Task: estimate the RPBE//r²SCAN+rVV10 result for the ligand transfer F* + Hacac → acac* + HF, which hands acac to a top In atom (originally bonded to 3 O and 3 F) on fluorinated In<sub>2</sub>O<sub>3</sub>(111) surface of the bixbyite phase at a F coverage of 3.4 nm⁻² (1.78 nm² surface cell) (remark: not checked against measurements; the ligand ends on another atom).
Answer: ΔE (most strongly bound state found → separated products) 0.48 eV

Q: What does r²SCAN+rVV10 give for the reaction Ga(C2H5)3(g) → Ga(C2H5)2* + C2H5* (dissociative adsorption; Ga(C2H5)2 goes to the N atom and C2H5 to the Al atom) at two bonded surface atoms (bare Al and bare N) on AlN(11-20) (clean surface) (1.07 nm² supercell) (remark: its k-points omit Γ, so the gap may be too wide)?
A: The vacuum-aligned highest occupied eigenvalue of the initial slab is -6.06 eV and the lowest unoccupied eigenvalue of the slab prior to the step (E<sub>vac</sub> = 0) is -2.03 eV.